First-principles data

* amorphous form of AlOF, ligand transfer F* + HCl → Cl* + HF, which hands Cl to a top Al atom (originally bonded to 4 F and 2 O), 1.39 nm² supercell: r²SCAN+rVV10 (remark: this method missed its lab check on barriers; a higher saddle may lie on the way; one site of one small amorphous model; the barrier may be largely the molecule's release from another site; the saddle may be that of another motion; the starting site has a lower form) E_a from the adsorbed state 0.89 eV, relative energy of the transition state, with the separated reactants as zero 0.19 eV, reverse barrier height referenced to an intermediate 0.57 eV, overall energy barrier, desorption included (largest energy rise from any state to any later state) 1.03 eV
* B-Nb2O5 [C2/c], interstitial C: r²SCAN with HSE06 band edges + a polaron self-interaction correction (remark: a lower state may be missing) ZPL position for hole capture by a center of charge +3 3.22 eV, reorganisation energy λ for hole capture by a centre of charge +3 0.84 eV, avg. phonon energy (h⁺ capture at q = +3) 87 meV, HR factor S, lower limit (h⁺ capture, charge state +3) 9.6, ΔE_b (classical, nonradiative hole capture, q = +3) 1.69 eV, PL FWHM (300 K, hole capture, initial charge +3) 0.66 eV
* reaction TiCp(NH)Cl3* → TiCp(NH)Cl2* + Cl* on N/Ti-terminated TiN(100): r²SCAN+rVV10//rev-vdW-DF2 (remark: this method puts whole depositions too far uphill) energy change of the surface reaction, each species adsorbed on its own 0.15 eV
* amorphous InGaZnO_x (In/Ga/Zn molar ratio 5/1/3), In atom (bonded to 5 O; 3.76 Å from the defect) at an O vacancy (charge +2; the missing O was bonded to 3 In and 1 Zn; nearest metals In at 2.3 Å, In at 2.7 Å, Zn at 2.7 Å, In at 2.8 Å and In at 3.4 Å): LAK on r²SCAN geometries (remark: such values missed their lab check, which had only other elements; a learned potential made the glass; includes a lasting rearrangement of the glass) ¹¹⁵In nuclear quadrupole coupling constant (C_Q) -236 MHz
* bare molybdenum(110), reaction OctSH → C8H17S* + H* (by C-H scission; OctSH = 1-octanethiol), surface cell area 1.54 nm², p = 10 Pa: transition-state theory on r²SCAN+rVV10 (remark: this method missed its lab check on sticking probabilities; with estimated vibrations) log₁₀ of the Arrhenius prefactor for the surface reaction starting from the adsorbed state, in s⁻¹, at 250 °C 13.0, lg(k/s⁻¹) for the reaction starting from the adsorbed state, 250 °C 5.7
* Zr5Sn3Si [P63/mcm], r2SCAN structure: PBEsol + Boltzmann transport with a constant mean free path (remark: the same calculation in r2SCAN missed its lab check; so anisotropic that a polycrystal's value can lie far from the mean) normal Hall coefficient at 295 K (low field along a, negative for n-type conduction) -1.56 ×10⁻¹⁰ m³/C, ordinary Hall resistivity per unit field ρ_H/B at 295 K for weak B along c (negative for electron-like conduction) -0.448 ×10⁻¹⁰ m³/C, ordinary Hall effect (OHE) coefficient averaged over orientations at 295 K (weak field, negative for electrons) -1.19 ×10⁻¹⁰ m³/C
* cyclo[C(CH2CH3)CH2CH2CHCH] adsorbed on Ni(111): optB88-vdW//rev-vdW-DF2 (remark: the same calculation in rev-vdW-DF2 missed its lab check) formation energy relative to CH₄(g) and H₂(g) 5.06 eV
* hafnon (HfO₄Si), P-on-Si substitution, charge 0, spin 1/2, about C2 symmetry, nucleus: Hf with 8 O at 2.11 to 2.28 Å, 3.72 Å from the atom with the most spin, mean of 2 alike: r²SCAN on HSE06 geometries (remark: this charge is never the stable one; the isotropic part lacks core polarization) A_iso(¹⁷⁷Hf) 4.53 MHz, ¹⁷⁷Hf anisotropic hyperfine parameter b (A∥ = a + 2b) 0.30 MHz
* gaseous InPhCl2, name: dichloro(phenyl)indium: binary-encounter-Bethe (BEB) theory on Hartree-Fock orbitals with an ωB97M-V threshold (remark: not checked against measurements) total electron impact ionisation cross-section at 70 eV 21.4 Å², total electron impact ionisation cross-section at 100 eV 20.9 Å², total electron impact ionisation cross-section at 200 eV 16.7 Å², total electron impact ionisation cross-section at 500 eV 9.93 Å², total electron impact ionisation cross-section at 1000 eV 6.06 Å²
* the aqueous equilibrium [Au(H2O)4]³⁺ + NH3 ⇌ [Au(NH3)(H2O)3]³⁺ + H2O: ωB97M-V/SMD//B3LYP-D4 with 12 explicit outer waters plus a DLPNO-CCSD(T) correction found without them (remark: the same calculation in ωB97M-V/SMD missed its lab check; the method's mean absolute error on like measurements is 2.3 log units) log10 K_assoc at T = 25 °C 16.1
* amorphous hydrogenated carbon (a-C:H) containing 36 at.% hydrogen (C₉₆H₅₄ model), one H2 molecule, saddle point at one cell's diffusion bottleneck, centred 1.69 Å from the closest atom of the pristine glass, with a shortest contact of 1.77 Å (H–H): r²SCAN+rVV10 (remark: the glass is a bond-switching model) Bader charge q_mol of the molecule 0.00 e, intramolecular bond distance 0.740 Å, maximum displacement magnitude among the glass matrix atoms 0.20 Å, host strain energy 0.09 eV
* bare copper(111), reaction C4H9S* + NH3 → BuSH + NH2* at a full inhibitor layer of butanethiol (bound by BuSH → C4H9S* + ½ H2; 6.1 per nm²), surface cell area 1.48 nm²: optB88-vdW//r²SCAN+rVV10 (remark: r2SCAN+rVV10 missed its lab check on layers' densities and losses) adsorbed-product state energy with respect to the isolated reactants 1.47 eV, reaction energy including product desorption, relative to the separated reactants 2.37 eV, byproduct desorption energy, E_des 0.90 eV